First-principles data

harmonic transition-state theory on rev-vdW-DF2 predicts that SiH₃Cl(ad) → SiH₂Cl(ad) + H(ad) on Ni/Si-terminated NiSi(111) precovered with 6.9 × 10¹⁴ Cl atoms/cm² (1.16 nm² cell) (remark: this method missed its lab check on clean surfaces' barriers) has a decadic logarithm of the forward rate coefficient in s⁻¹ at 200 °C of 5.6, a decadic logarithm of the forward rate coefficient in s⁻¹ at 300 °C of 6.6 and a decadic logarithm of the forward rate coefficient in s⁻¹ at 400 °C of 7.3. harmonic transition-state theory on rev-vdW-DF2 gives the elementary step MeCpH* → (MeCp)* + H* on Rh(100) (MeCpH: 1-methylcyclopentadiene) (remark: this method missed its lab check on barriers) a decadic logarithm of the forward rate coefficient in s⁻¹ at 200 °C of 11.9, a decadic logarithm of the forward rate coefficient in s⁻¹ at 300 °C of 12.0, a decadic logarithm of the forward rate coefficient in s⁻¹ at 400 °C of 12.2, a base-10 logarithm of the per-site reverse rate constant in s⁻¹ at 300 °C and unit coverages of 4.1 and a log10 of the reaction probability per gas-surface collision at 300 °C of 0.0. harmonic transition-state theory on rev-vdW-DF2 gives the reaction CH3CH2OH* → CH3CH2O* + H* on Ir(111) precovered with 7.8 CO per nm² (1.03 nm² cell) (remark: this method missed its lab check on clean surfaces' barriers; the layer rearranges into a higher form than its reference, and a lower one may exist) a decadic logarithm of the forward rate coefficient in s⁻¹ at 200 °C of 6.6, a decadic logarithm of the forward rate coefficient in s⁻¹ at 300 °C of 7.7, a decadic logarithm of the forward rate coefficient in s⁻¹ at 400 °C of 8.4 and a base-10 logarithm of the per-site reverse rate constant in s⁻¹ at 300 °C and unit coverages of 8.8. harmonic transition-state theory on optB88-vdW//rev-vdW-DF2 predicts that the reaction Al(CH3)2Cl2* → Al(CH3)Cl2* + CH3* on Al-terminated Ni2Al3(10-11) (remark: the same calculation in rev-vdW-DF2 missed its lab check on barriers) has a decadic logarithm of the forward rate coefficient in s⁻¹ at 200 °C of 6.9, a decadic logarithm of the forward rate coefficient in s⁻¹ at 300 °C of 7.7, a decadic logarithm of the forward rate coefficient in s⁻¹ at 400 °C of 8.3 and a base-10 logarithm of the per-site reverse rate constant in s⁻¹ at 300 °C and unit coverages of 1.3.